Computed values

Calculations on AlH2Cl adsorbed on Al-terminated Ni2Al3(10-11) with rev-vdW-DF2 yield a nearest-neighbour distance from adsorbate Al to surface Al of 2.53 angstrom, a nearest surface Al distance from adsorbate Cl of 2.39 angstrom, a nearest surface Al distance from adsorbate H of 1.75 angstrom, a length of the Al–Cl bond in the adsorbed state of 2.36 angstrom and a longest Al–H bond in the adsorbed species of 1.80 angstrom. Calculations on Al(C2H5)(dmap) adsorbed on Al/Cu-terminated η2-CuAl(001) (axes b < c < a) (dmap: 1-dimethylamino-2-propoxide) with rev-vdW-DF2 yield a nearest-neighbour distance from adsorbate Al to surface Al of 2.56 angstrom, a nearest surface Al distance from adsorbate O of 1.90 angstrom, a length of the Al–C bond in the adsorbed state of 2.00 angstrom, a length of the longest C-C bond within the adsorbed species of 1.54 angstrom, a length of the Al–O bond in the adsorbed state of 1.88 angstrom and a length of the C–O bond in the adsorbed state of 1.45 angstrom. With rev-vdW-DF2, we obtain for AlH3(N(CH3)3) adsorbed on Al-terminated RuAl(100) precovered with 2.5 Me-amd per nm² (1.61 nm² cell, Me-amd: N,N'-dimethylacetamidinate) a nearest-neighbour distance from adsorbate Al to surface Al of 2.64 angstrom, a nearest surface Ru distance from adsorbate Al of 2.70 angstrom, a nearest surface Al distance from adsorbate H of 1.74 angstrom, a length of the Al–N bond in the adsorbed state of 2.23 angstrom, a length of the C–N bond in the adsorbed state of 1.48 angstrom and a longest Al–H bond in the adsorbed species of 1.81 angstrom.